Computed values

thermal ALD of Mo on Mo(110) from MoH2Cp2, then N2O, doses: 10 Pa for 2 s then 100 Pa for 10 s, with 5 s purges
functional: a mean-field microkinetic model on rev-vdW-DF2 (worse than guessing on published processes)
remark: this model missed its lab check; the model has no sink for the precursor's carbon, so any that stays limits growth; saturation is unsure, as dense layers rebuild the surface; self-limited growth, with solid MoO2 favoured
net GPC (Mo, 200 °C): 1.7 atoms/nm²
net GPC (Mo, 300 °C): 1.6 atoms/nm²